DFT results

With a mean-field microkinetic model on r²SCAN+rVV10//rev-vdW-DF2 (worse than guessing on published processes), we obtain for thermal ALD of TiSi2 on Si-terminated C49-TiSi2(021) (axes a < c < b) from TiCl4, then SiHCl3, then H2 (doses: 10 Pa for 2 s then 100 Pa for 10 s then 100 Pa for 10 s, with 5 s purges) (remark: this model missed its lab check; saturation is unsure, as dense layers rebuild the surface; no growth of TiSi2, with solid TiCl3 favoured; that may be false, as this functional puts deposition too far uphill; not yet steady) a net growth per cycle (GPC) of Si at 100 °C of 0.0085 atoms/nm², a net growth per cycle (GPC) of Ti at 100 °C of 0.00 atoms/nm², a net growth per cycle (GPC) of Si at 200 °C of -0.0060 atoms/nm² and a net growth per cycle (GPC) of Ti at 200 °C of -0.0054 atoms/nm². With a mean-field microkinetic model on r²SCAN+rVV10//rev-vdW-DF2 (worse than guessing on published processes), we obtain for the thermal ALD cycle W(C6H6)2 → purge → SiH4 → purge for WSi2 on Si-terminated WSi2(112) of the tetragonal phase (doses: 10 Pa for 2 s then 100 Pa for 10 s, with 5 s purges) (remark: this model missed its lab check; the model has no sink for the precursor's carbon, so any that stays limits growth; saturation is unsure, as dense layers rebuild the surface; no growth of WSi2, with solid SiC favoured; that may be false, as this functional puts deposition too far uphill; not yet steady; the lack of growth may be false, as a ligand can't leave in the model) a net growth per cycle (GPC) of Si at 200 °C of 0.00 atoms/nm² and a net growth per cycle (GPC) of W at 200 °C of 0.00 atoms/nm². With a mean-field microkinetic model on r²SCAN+rVV10//rev-vdW-DF2 (worse than guessing on published processes), we obtain for thermal ALD of TaSi2 on Si-terminated TaSi2(10-12) from Ta(CH3)3Cl2, then Si2H6 (doses: 10 Pa for 2 s then 100 Pa for 10 s, with 5 s purges) (remark: this model missed its lab check; the model has no sink for the precursor's carbon, so any that stays limits growth; saturation is unsure, as dense layers rebuild the surface; no growth of TaSi2, with solid SiC favoured; that may be false, as this functional puts deposition too far uphill; not yet steady) a net growth per cycle (GPC) of Si at 100 °C of 0.015 atoms/nm², a net growth per cycle (GPC) of Ta at 100 °C of 0.0077 atoms/nm², a net growth per cycle (GPC) of Si at 300 °C of 0.00 atoms/nm², a net growth per cycle (GPC) of Ta at 300 °C of 0.00 atoms/nm², a net growth per cycle (GPC) of Si at 400 °C of 0.00 atoms/nm² and a net growth per cycle (GPC) of Ta at 400 °C of 0.00 atoms/nm². Calculations on thermal ALD of TiSi on Si-terminated TiSi(210) (axes b < c < a) from TiBr4, then SiCl4, then H2 (doses: 10 Pa for 2 s then 100 Pa for 10 s then 100 Pa for 10 s, with 5 s purges) with a mean-field microkinetic model on optB88-vdW//rev-vdW-DF2 (worse than guessing on published processes) (remark: this model missed its lab check; no growth of TiSi; that may be false, as this functional puts deposition too far uphill) yield a net growth per cycle (GPC) of Si at 400 °C of -0.075 atoms/nm² and a net growth per cycle (GPC) of Ti at 400 °C of -0.075 atoms/nm².